CrNbO4 in No. 12 / r2SCAN+U / electron mass (at 3° from c): 0.89 m_e / electron mass (at 3° from the normal to the bc plane): 21 m_e / electron mass (along b): 25 m_e
LiCa2Si3 in No. 58 / DFT-r2SCAN / mean Bader charge (Li): 0.85 e / mean Bader charge (Ca): 1.37 e / mean Bader charge (Si): -1.20 e